At the r2SCAN+rVV10 level, a V$_\text{N}^{×}$ center in scandium zirconium nitride Sc$_{5}$ZrN$_{4}$ in P2/m, no. 10 shows a vacancy-induced change in total magnetic moment of 0.76 Bohr magnetons.
According to r2SCAN, a V$_\text{Zn}^{×}$ center in wurtzite-derived N$_{4}$WZn$_{3}$ (remark: unsure) has a vacancy-induced change in total magnetic moment of 0.00 Bohr magnetons.
At the r2SCAN level, a V$_\text{O}^{×}$ center in columbite-type tin(IV) oxide shows a vacancy-induced change in total magnetic moment of 0.00 Bohr magnetons.
At the r2SCAN level, a V$_\text{O}^{×}$ center in praseodymium orthogallate (PrGaO$_{3}$) in Pnma, no. 62 (remark: 4f moments left out) shows a vacancy-induced change in total magnetic moment of 0.00 Bohr magnetons.
At the r2SCAN level, a V$_\text{Ti}^{×}$ center in Ti$_{2}$CoPd$_{5}$ intermetallic in Pmmm, no. 47 shows a vacancy-induced change in total magnetic moment of 3.59 Bohr magnetons.
According to r2SCAN+rVV10, a V$_\text{Ag}^{×}$ center in AgIn$_{3}$Se$_{3}$Te$_{2}$ in P1, no. 1 has a vacancy-induced change in total magnetic moment of 0.00 Bohr magnetons.
According to r2SCAN, a V$_\text{Cu}^{×}$ center in potassium sodium copper phosphide KNa$_{2}$Cu$_{3}$P$_{2}$ in R$\bar{3}$m, no. 166 has a vacancy-induced change in total magnetic moment of 0.71 Bohr magnetons.
At the r2SCAN level, a V$_\text{Fe}^{×}$ center in FeOsAl$_{4}$ intermetallic in I4$_{1}$/amd, no. 141 shows a vacancy-induced change in total magnetic moment of 0.00 Bohr magnetons.
At the r2SCAN+D4 level, a neutral Se vacancy in α-GeSe in Pnma shows a vacancy-induced change in total magnetic moment of 0.00 Bohr magnetons.
At the r2SCAN level, a V$_\text{N}^{×}$ center in lithium uranium zirconium nitride Li$_{14}$UZr$_{6}$N$_{14}$ in P$\bar{3}$, no. 147 shows a vacancy-induced change in total magnetic moment of 0.75 Bohr magnetons.
At the r2SCAN level, a V$_\text{Sc}^{×}$ center in Sc$_{4}$TcPt$_{11}$ intermetallic in I4/mmm, no. 139 shows a vacancy-induced change in total magnetic moment of 1.2 Bohr magnetons.
According to r2SCAN, a V$_\text{O}^{×}$ center in magnetoplumbite-type calcium hexaluminate has a vacancy-induced change in total magnetic moment of 0.00 Bohr magnetons.
According to r2SCAN, a V$_\text{Al}^{×}$ center in lithium nickel aluminum bromide LiNiAlBr$_{6}$ in P$\bar{1}$, no. 2 has a vacancy-induced change in total magnetic moment of 1 Bohr magnetons.
At the r2SCAN+rVV10 level, a V$_\text{Cd}^{×}$ center in potassium cadmium telluride K$_{2}$Cd$_{3}$Te$_{4}$ in C2/c, no. 15 shows a vacancy-induced change in total magnetic moment of 0.00 Bohr magnetons.
According to r2SCAN+U, a V$_\text{O}^{×}$ center in CrGe$_{2}$NaO$_{6}$ pyroxene has a vacancy-induced change in total magnetic moment of 0.00 Bohr magnetons.
At the r2SCAN+rVV10 level, a V$_\text{Cl}^{×}$ center in BCl$_{20}$Cs$_{3}$Zr$_{7}$ in R$\bar{3}$c, no. 167 shows a vacancy-induced change in total magnetic moment of 1 Bohr magnetons.
At the r2SCAN level, a V$_\text{Se}^{×}$ center in palladium selenide Pd$_{3}$Se$_{2}$ in R32, no. 155 shows a vacancy-induced change in total magnetic moment of 0.00 Bohr magnetons.
According to r2SCAN, a V$_\text{Ba}^{×}$ center in BaAg intermetallic in Pnma, no. 62 has a vacancy-induced change in total magnetic moment of 0.00 Bohr magnetons.
According to r2SCAN, a V$_\text{O}^{×}$ center in copper hafnium tantalum oxide Cu$_{8}$HfTa$_{7}$O$_{24}$ in P2, no. 3 has a vacancy-induced change in total magnetic moment of -2 Bohr magnetons.
At the r2SCAN level, a V$_\text{N}^{×}$ center in potassium hafnium nitride KHf$_{2}$N$_{3}$ in I4/mmm, no. 139 shows a vacancy-induced change in total magnetic moment of 0.00 Bohr magnetons.
At the r2SCAN level, a neutral Cu vacancy in CaY3CuAu3Si4 in C2/m shows a vacancy-induced change in total magnetic moment of 0.00 Bohr magnetons.
According to r2SCAN+rVV10, a neutral N vacancy in Sr3BSbN2 in P212121 has a vacancy-induced change in total magnetic moment of 1 Bohr magnetons.
According to r2SCAN, a neutral Ga vacancy in BaGa(BO3)F2 in P63/m has a vacancy-induced change in total magnetic moment of 3 Bohr magnetons.
At the r2SCAN level, a V$_\text{Co}^{×}$ center in Zr$_{12}$Co$_{15}$Al$_{32}$ intermetallic in P4/mmm, no. 123 shows a vacancy-induced change in total magnetic moment of 5.74 Bohr magnetons.